Computed values

a-SiO2, one CO2 molecule by transition-state theory on rev-vdW-DF2 on r²SCAN+rVV10 geometries (remark: not checked against measurements; a learned potential made the glass; uncertain by an order of magnitude or more; a real film may be far more permeable) -> log10 of the permeability in mol/(m s Pa) (dilute gas, 200 °C, median over 5 cells) -24.7, log10 of the permeability in mol/(m s Pa) (dilute gas, 400 °C, median over 5 cells) -22.1, log10 of the permeability in mol/(m s Pa) (dilute gas, 900 °C, median over 5 cells) -19.2
amorphous organosilicate dielectric (SiCOH) averaging 0.67 methyl groups per silicon atom (simulated as Si27C18O45H54), one H2 molecule by transition-state theory on rev-vdW-DF2 on r²SCAN+rVV10 geometries (remark: not checked against measurements; the glass is a bond-switching model; uncertain by an order of magnitude or more; a real film may be far more permeable; in some cells the top is approximate, as no saddle converged) -> log10 of the permeability in mol/(m s Pa) (dilute gas, 25 °C, median over 5 cells) -14.8, log10 of the permeability in mol/(m s Pa) (dilute gas, 200 °C, median over 5 cells) -13.9, log10 of the permeability in mol/(m s Pa) (dilute gas, 400 °C, median over 5 cells) -13.4